crystal; space group; system; method; C–C bond length at the defect [angstrom]
4H-SiC; P63mc; (C_i + Ga_Si) complex, 4H polytype, charge -1, Cs symmetry; HSE06 at r2SCAN's lattice; 1.343